DFT results

With revPBE+D3, we obtain for rhombohedral AlInCdO4 (R3m) a calculated band-gap energy of 1.11 eV. Calculations on monoclinic Al8Te2Se3S3 (Cm) with HSE06@PBE yield a calculated band-gap energy of 1.82 eV. With PW91, we obtain for trigonal LaAgOS (lanthanum silver oxysulfide) (P3m1) (+0.8% (0001) biaxial strain) a calculated band-gap energy of 0.32 eV. Calculations on orthorhombic HgCdSeTe (Pmm2) with PBEsol+D3(BJ) yield a calculated band-gap energy of 0.00 eV.